Computed values

ScNbS4 (P2/m) | PBE+D3(BJ) | formation enthalpy: -1.41 eV/atom
Zr3C2N (P6322) | optB86b-vdW (remark: doubtful: it includes the strain energy of another functional's geometry) | formation enthalpy: -1.17 eV/atom
InAlN2 (Pna21) | PET-OMAD-S+D3(BJ) (machine-learned potential) | formation enthalpy: -0.81 eV/atom
Au4PbSiP4 (Amm2) | PET-OMat-S (machine-learned potential) | formation enthalpy: -0.03 eV/atom
InGa3AlP4As (Cm) | PET-OMat-S+D3(BJ) (machine-learned potential) | formation enthalpy: -0.36 eV/atom
MgCdCl4 (C2/m) | MACE-MPA-0+D3(BJ) (machine-learned potential) | formation enthalpy: -1.69 eV/atom
ScInGaN3 (P2_1/m) | PBEsol (remark: doubtful: it includes the strain energy of another functional's geometry) | formation enthalpy: -0.85 eV/atom
In3Ga2AlN6 (P3m1) | PBE (remark: doubtful: it includes the strain energy of another functional's geometry) | formation enthalpy: -0.21 eV/atom
Nb2TiC3 (Immm) | PET-OMat-S (machine-learned potential) | formation enthalpy: -0.67 eV/atom
Sr2PbHfO6 (Fm-3m) | WC (remark: doubtful: it includes the strain energy of another functional's geometry) | formation enthalpy: -2.54 eV/atom
Rh2CoCu3Ni2 (Fmm2) | PET-OMat-S (machine-learned potential) | formation enthalpy: 0.09 eV/atom
Ga4S3Te3 (Cm) | PBE+D3(BJ) | formation enthalpy: -0.31 eV/atom